First-principles data

HSE06 predicts that Sc adatom on a freestanding 2H-WSe2 monolayer has a most stable charge with Fermi level in mid gap of 1 e, a highest stable charge of 2 e and a lowest stable charge of 0.00 e.

HSE06 predicts that substitutional defect Ru_Mo in an unsupported 2H-MoS2 sheet one monolayer thick (remark: a charge is only barely stable) has a most stable charge with Fermi level in mid gap of 0.00 e, a highest stable charge of 2 e and a lowest stable charge of -1 e.

rev-vdW-DF2 gives substitutional defect Au_Mo in an unsupported 2H-MoSe2 sheet one monolayer thick a most stable charge with Fermi level in mid gap of 0.00 e.

dielectric-dependent range-separated hybrid r2SCAN predicts that an adatom of Li on free-standing monolayer 2H-WS2 has a most stable charge with Fermi level in mid gap of 1 e, a highest stable charge of 1 e and a lowest stable charge of 0.00 e.